GGA-PBEsol predicts that the tetragonal TiNi<sub>8</sub>(100) surface (space group #139) (film 7.4 angstroms in thickness) has a surface formation energy of 2.87 J/m².
HSE predicts that rhombohedral lithium metaaluminate (space group #160) has a calculated energy gap of 3.75 eV.
LDA gives trigonal Ti<sub>3</sub>SiO<sub>8</sub> (space group #156) (remark: doubtful: it includes the strain energy of another functional's geometry) an enthalpy of mixing ΔH<sub>mix</sub> from the P63/mmc end members SiO<sub>2</sub> and TiO<sub>2</sub> of 10.50 meV atom⁻¹.
r²SCAN+SOC gives the tetragonal CaY<sub>2</sub>Au<sub>3</sub>(101) surface (space group #123) (film 10.1 angstroms in thickness) a work function Φ of 3.41 eV.
GGA-PBEsol predicts that a N-on-S substitution in a sheet of germanium(II) sulfide (6.25% N-doped) (remark: doubtful: a missing or small moment may come from starting with too little spin, or none) has a D(E) averaged from about 0.4 eV below to about 0.4 eV above E<sub>F</sub> of 0.153 states/eV per atom.
GAM gives a neutral O-site vacancy in monoclinic NbOCl<sub>2</sub>Br (space group #5) (vs. pure elements, 30 atoms/cell) (remark: doubtful: it includes the strain energy of another functional's geometry) a formation energy E<sub>f</sub> of 4.02 eV.
GGA-PBEsol gives the monoclinic Sc<sub>5</sub>GaN<sub>6</sub>(010) surface (space group #12) (film 9.4 angstroms in thickness) a surface formation energy of 2.70 J/m².
vdW-DF-cx predicts that monoclinic MnRuP<sub>4</sub> (space group #10) has a net magnetic moment μ of 0.17 Bohr magnetons per atom.
HSE gives the (101) surface of Nb5VW4 (space group P4/mmm) (9.4 Å film) a calculated energy gap of 0.00 eV.
HSE predicts that the monoclinic TlInF<sub>3</sub>(010) surface (space group #12) (film 6.5 angstroms in thickness) has an ionization potential of 5.79 eV.
PBEsol+DMFT predicts that HfNbCrN3 (space group C2/m) (remark: not the ground state) has a calculated energy gap of 0.00 eV.
HISS+SOC gives the (100) surface of Tl2HgSnTe4 (space group I-42m) (16.8 Å film) an ionization potential of 5.70 eV.
HISS gives MgHfZn2 (space group Fm-3m) a D(E) averaged from about 0.4 eV below to about 0.4 eV above E<sub>F</sub> of 0.245 states/eV per atom.
HSE gives a Cu-on-Al substitution in rhombohedral Mo<sub>3</sub>Co<sub>3</sub>Al<sub>2</sub> (space group #155) (site fraction 1/8) a D(E) averaged from about 0.4 eV below to about 0.4 eV above E<sub>F</sub> of 0.599 states/eV per atom.
r²SCAN gives the (101) surface of TaCu5 (space group P4/mmm) (5.2 Å film) a D(E) averaged from about 0.2 eV below to about 0.2 eV above E<sub>F</sub> of 0.699 states/eV per atom.
GGA-PBEsol gives orthorhombic Sr<sub>4</sub>Ga<sub>12</sub>Al<sub>15</sub>Si (space group #44) a D(E) averaged from about 0.4 eV below to about 0.4 eV above E<sub>F</sub> of 0.286 states/eV per atom.